Calculations on a Zn atom (bonded to 5 O; 2.76 Å from the defect) at interstitial H (charge -1; as a hydroxyl; nearest metals Zn at 2.6 Å, Ga at 2.7 Å, In at 2.7 Å, Zn at 2.8 Å and Ga at 2.8 Å) in a-InGaZnO4 with LAK on r²SCAN geometries (remark: such values missed their lab check; a learned potential made the glass; metals trap two of the electrons, and in HSE06 such forms are almost never as stable as charge +1; the sign means little, as η is near 1) yield a C_Q(⁶⁷Zn) of -14.8 MHz.
With LAK on r²SCAN geometries, we obtain for a Zn atom (bonded to 4 O; 3.99 Å from the defect) at an O vacancy (charge 0; the missing O was bonded to 1 In, 1 Ga and 1 Zn; nearest metals Ga at 1.6 Å, Zn at 1.7 Å, In at 2.3 Å, In at 3.0 Å and Zn at 3.1 Å) in amorphous In-Ga-Zn-O (In:Ga:Zn = 4:2:3) (remark: such values missed their lab check; a learned potential made the glass) a C_Q(⁶⁷Zn) of 15.9 MHz.
Calculations on a Zn atom (bonded to 4 O at 1.96 to 2.00 Å) (the 3rd highest in coupling of 3 such) in amorphous InZnO_x (In/Zn = 1/2) (non-defective cell, melt-quench realization 1) with HSE06 on r²SCAN geometries (remark: such values missed their lab check; a learned potential made the glass) yield a C_Q(⁶⁷Zn) of 7.7 MHz.
Calculations on a Zn atom (bonded to 4 O; 2.96 Å from the defect) at an O vacancy holding one H (charge -1; as H on metal; the missing O was bonded to 2 In and 2 Zn; nearest metals In at 1.7 Å, Zn at 1.9 Å, Zn at 2.0 Å, Zn at 2.6 Å and Zn at 3.3 Å) in amorphous In-Ga-Zn-O (In:Ga:Zn = 1:1:2) with r2SCAN (remark: such values missed their lab check; a learned potential made the glass; it may ionize in a larger cell; metals trap two of the electrons, and in HSE06 such forms are almost never as stable as charge +1; includes a lasting rearrangement of the glass) yield a C_Q(⁶⁷Zn) of 19.7 MHz and an EFG asymmetry parameter η of 0.72.
With r2SCAN, we obtain for a Zn atom (bonded to 4 O; 3.29 Å from the defect) at an O vacancy holding one H (charge -1; as H on metal; the missing O was bonded to 2 In and 2 Zn; nearest metals Zn at 2.0 Å, In at 2.1 Å, In at 2.3 Å, Zn at 2.4 Å and Ga at 2.7 Å) in amorphous In-Ga-Zn-O (In:Ga:Zn = 2:1:2) (remark: such values missed their lab check; a learned potential made the glass; it may ionize in a larger cell; metals trap two of the electrons, and in HSE06 such forms are almost never as stable as charge +1) a C_Q(⁶⁷Zn) of 19.3 MHz and an EFG asymmetry parameter η of 0.85.
With LAK on r²SCAN geometries, we obtain for a Zn atom (bonded to 4 O at 1.94 to 1.98 Å) in amorphous GaZnO_x (Ga/Zn = 1/2) (non-defective cell, melt-quench realization 2) (remark: such values missed their lab check; a learned potential made the glass) a C_Q(⁶⁷Zn) of -22.2 MHz.
With r2SCAN, we obtain for a Zn atom (bonded to 4 O; 3.76 Å from the defect) at an O vacancy holding two H (charge +2; as one H on metal and a hydroxyl; the missing O was bonded to 2 Ga and 2 Zn; nearest metals Ga at 1.8 Å, Zn at 2.6 Å, Zn at 2.9 Å, Ga at 3.0 Å and Zn at 3.1 Å) in amorphous GaZnO_x (Ga/Zn = 1/1) (remark: such values missed their lab check; a learned potential made the glass; the sign means little, as η is near 1) a C_Q(⁶⁷Zn) of 27.6 MHz and an EFG asymmetry parameter η of 0.94.
With LAK on r²SCAN geometries, we obtain for a Zn atom (neighbours O at 1.91, 1.91 and 1.99 Å; nearest metal Zn at 2.91 Å; 3.92 Å from the defect) at an O vacancy (charge +2; the missing O was bonded to 2 In, 1 Ga and 1 Zn; nearest metals In at 1.9 Å, Zn at 2.0 Å, Ga at 2.4 Å, In at 2.6 Å and Zn at 3.2 Å) in amorphous In-Ga-Zn-O (In:Ga:Zn = 1:1:4) (remark: such values missed their lab check; a learned potential made the glass) a C_Q(⁶⁷Zn) of 44.8 MHz and an EFG asymmetry parameter η of 0.51.
Calculations on a Zn atom (bonded to 3 O and 1 H; to 4 O without the defect; 1.68 Å from the defect) at an O vacancy holding two H (charge +2; as one H on metal and a hydroxyl; the missing O was bonded to 1 In, 1 Ga and 1 Zn; nearest metals Zn at 1.7 Å, Ga at 2.0 Å, In at 2.8 Å, Zn at 3.3 Å and Zn at 3.3 Å) in amorphous In-Ga-Zn-O (In:Ga:Zn = 5:1:6) with r2SCAN (remark: such values missed their lab check; a learned potential made the glass) yield a C_Q(⁶⁷Zn) of -18.7 MHz and an EFG asymmetry parameter η of 0.24.
Calculations on a Zn atom (neighbours O at 1.84, 1.89 and 1.97 Å; nearest metal Zn at 2.80 Å; 2.35 Å from the defect) at an O vacancy (charge +2; the missing O was bonded to 2 In and 1 Zn; nearest metals In at 2.3 Å, Zn at 2.3 Å, In at 2.7 Å, Zn at 2.8 Å and Zn at 2.9 Å) in amorphous InZnO_x (In/Zn = 1/3) with HSE06 on r²SCAN geometries (remark: such values missed their lab check; a learned potential made the glass) yield a C_Q(⁶⁷Zn) of 53.7 MHz and an EFG asymmetry parameter η of 0.49.
Calculations on a Zn atom (bonded to 4 O at 1.93 to 2.11 Å) in amorphous In-Ga-Zn-O (In:Ga:Zn = 2:2:1) (non-defective cell, melt-quench realization 6) with HSE06 on r²SCAN geometries (remark: such values missed their lab check; a learned potential made the glass) yield a C_Q(⁶⁷Zn) of 25.9 MHz.
With LAK on r²SCAN geometries, we obtain for a Zn atom (bonded to 3 O and 1 H; to 4 O without the defect; 1.77 Å from the defect) at an O vacancy holding two H (charge +2; as one H on metal and a hydroxyl; the missing O was bonded to 4 Zn; nearest metals Zn at 2.1 Å, Zn at 2.2 Å, Zn at 2.3 Å, Zn at 2.8 Å and Zn at 3.7 Å) in amorphous GaZnO_x (Ga/Zn = 1/5) (remark: such values missed their lab check; a learned potential made the glass) a C_Q(⁶⁷Zn) of -22.0 MHz.